Simulation summary

Task: estimate the r2SCAN+rVV10 result for the clean Mo(100) surface after uptake of 7.6 H atoms/nm² (cell area 0.79 nm²) (remark: from a provisional projection; r2SCAN+rVV10's magnetism here may be an artefact).
Answer: mean H-Mo ICOHP (added H bonded to 2 Mo) -2.20 eV and mean H-Mo bond order ICOBI (added H bonded to 2 Mo) 0.35